## freestanding Hf0.5Zr0.5O2 membrane with (111) faces and 6 cation layers, derived from the polar oIII polymorph (Pca2_1), polar axis c, Hf and Zr in alternate planes, with 1 × (OH⁻ added on the positive face and H⁺ added on the negative face), doped with 2 Gd for Hf and 1 O vacancy per 45 Å² cell, dopants in the outermost cation layer at the polarization's negative face
r2SCAN on r2SCAN+rVV10 geometries results
remark: not checked against measurements; includes a lasting rearrangement of the host
solution energy (taking up bixbyite Gd2O3 and giving off monoclinic HfO2): -0.511 eV per Gd

## t-ZrO2 (101) slab in vacuum (P42/nmc, 6 cation layers), indexed on a 3.6 × 3.6 × 5.2 Å cell, with 2 H2O taken up on each face, doped with 2 Gd for Zr and 1 O vacancy per 45 Å² cell, dopants in the second cation layer
LDA on r2SCAN+rVV10 geometries results
remark: not checked against measurements; includes a lasting rearrangement of the host
solution energy (taking up bixbyite Gd2O3 and giving off monoclinic ZrO2): -0.602 eV per Gd

## freestanding HfO2 membrane with (111) faces and 6 cation layers, derived from the polar oIII polymorph (Pca2_1), P along c, 1 × (+OH⁻ positive face, +H⁺ negative face), 2 Gd-for-Hf substitution and 1 V_O per 45 Å² surface cell, dopants in the inner middle layers
LDA on r2SCAN+rVV10 geometries results
remark: not checked against measurements; the doped film is only metastable
solution energy (taking up bixbyite Gd2O3 and giving off monoclinic HfO2): 0.165 eV per Gd